DFT-r2SCAN predicts that Ti3Nb2C4 (C2/m) has an E_form of -0.86 eV atom⁻¹.
DFT-HSE06 gives RbCuO (I4/mmm) a computed direct band gap of 2.69 eV, a computed electronic band gap E_g with SOC included of 2.67 eV, a mass density of 4.09 g/cc and an E_compound − E_competing phases of -57 meV atom⁻¹.
DFT-r2SCAN gives RbCu4Se3 (P4/mmm) a magnetic moment per atom of 0.00 μ_B/atom.
RPBE predicts that In2Se2S (110) (I41md) (remark: relaxed again to a volume 13% larger than its try's) has a ΔE_C (RPBE) of 4.18 eV.
r2SCAN, against HSE06's band edges gives Li replacing Ga (Li_Ga) in ordered Ga0.5Al1.5O3 (P-1) an ionization energy of the deepest defect level, measured from the nearer band edge of 2.71 eV.
r2SCAN+rVV10 predicts that thallium chromate (Pnma) has an E_form of -1.56 eV atom⁻¹. In experiments on it, the formation enthalpy is -225.8 kcal/mol (298 K).
DFT-r2SCAN predicts that La12Y11BiO24(O2)12 (100) (Cm) has a specific surface energy of 0.94 J/m2.
DFT-r2SCAN gives the (10-11) surface of Gd (R-3m) a workfunction of 3.18 eV. When Gd (hcp, P63/mmc) is measured, the work function is 3.1 eV.
DFT-r2SCAN gives the (10-11) surface of Ba2Pb(AsO4)2 (R-3m) an E_vac − E_VBM of 5.19 eV.
DFT-r2SCAN predicts that LuNbC2 (R-3m) has an orientationally averaged coefficient of linear thermal expansion α_L at room temperature from fully quasiharmonic r²SCAN calculations of 8.3 ×10⁻⁶ K⁻¹ and an absolute ratio of negative- to positive-Grüneisen mode contributions to thermal expansion at room temperature, calculated with r²SCAN of 0.00 %.
DFT-r2SCAN gives Zr5Te (C2/m) an average volume per atom of 22.9 Å³ per atom.
DD-RSH-CAM with spin-orbit coupling gives Ba3SnO5 (I4/mcm) a computed E_g^dir − E_g (DD-RSH-CAM) of 0.00 eV.
RPBE predicts that Ru5Ir4 (301) (I4/mmm) (remark: on (301), next to Ir and Ru) has a dissociation barrier of adsorbed N2 (RPBE) of 1.70 eV, a dissociative adsorption barrier of gas-phase N2 (RPBE) of 1.41 eV, a dissociative chemisorption energy of N2 with fragments on neighbouring sites at the RPBE level of -1.03 eV and a transition-state energy E_TS for dissociative adsorption of N2 with the RPBE functional of 1.414 eV.
DFT-r2SCAN gives Er2UCo2 (C2/c) an E_form of -0.16 eV atom⁻¹.
DFT-r2SCAN predicts that ZnAlAsSe (11-20) (R3m) has a H2 adsorption energy ΔE_ads in the molecular state from r2SCAN of -0.06 eV.
DFT-r2SCAN gives Ti4CuO2 (Cmcm) a magnetic moment per atom of 0.00 μ_B/atom.